Calculated properties

crystal & symmetry & functional & computed energy band gap [eV] \\
\hline
cubic AlYLaAg & F-43m, #216 & rev-vdW-DF2 & 0.00 \\